Task: estimate the MACE-MPA-0 (machine-learned potential) result for Pb2ZrSnO6 in Amm2 (+2% biaxial strain in the (001) plane).
Answer: strain energy 7.418 meV/atom and average in-plane stress (σ_xx + σ_yy)/2 (tensile > 0) 3.992 GPa

Task: estimate the MACE-MPA-0 (machine-learned potential) result for ZrPtSi in Pnma (+3.6% shear strain between [001] and [010]).
Answer: strain energy 7.365 meV/atom and τ 3.933 GPa

Task: estimate the GFN1-xTB (tight binding) result for Ge2Si in C2/m (+0.5% (001) biaxial strain).
Answer: strain energy 0.464 meV/atom and average in-plane stress (σ_xx + σ_yy)/2 (tensile > 0) 0.630 GPa

Task: estimate the PET-MAD-S 1.6 (machine-learned potential) result for CuAu-ordered InGaSb2 (-4.5% (110) biaxial strain, out-of-plane dimension fixed).
Answer: strain energy 44.59 meV/atom and average in-plane stress (σ_xx + σ_yy)/2 (tensile > 0) -5.506 GPa

Q: What does GGA-PBE give for Y5Si3C in P63/mcm (+1.2% uniaxial deformation along [1-100])?
A: The strain energy is 1.182 meV/atom and the uniaxial normal stress (compression negative) is 1.516 GPa.

Task: estimate the PET-OMat-S (machine-learned potential) result for Nb2MoO6 in P42/mnm (-2.25% uniaxial strain along [001]) (remark: doubtful: it relaxed to a cell whose proportions differ from the given one's by over 8%).
Answer: strain energy 2.588 meV/atom and uniaxial normal stress (compression negative) -3.056 GPa

Task: estimate the PBEsol+D3(BJ) result for wurtzite ZnS in P63mc (-1.5% biaxial strain in the (0001) plane, other dimensions held).
Answer: strain energy 6.122 meV/atom and average in-plane stress (σ_xx + σ_yy)/2 (tensile > 0) -3.160 GPa

Task: estimate the rigid-ion Morse (force field) result for ScAlO3 in R3c (+2% uniaxial deformation along [1-100]).
Answer: strain energy 3.664 meV/atom and uniaxial normal stress (compression negative) 5.787 GPa